Computed values

[r2SCAN] tetragonal Ta3Cr (P4/mmm), +1% biaxial strain in the (100) plane: cell parameter along the c axis = 6.665 Å, theoretical density = 14.94 g/cc, mean NN distance = 2.738 Å, shortest Cr–X distance (X in the first shell) = 2.692 Å, longest Cr–neighbour distance in the first coordination sphere = 2.692 Å, (100) out-of-plane strain = -1.271 %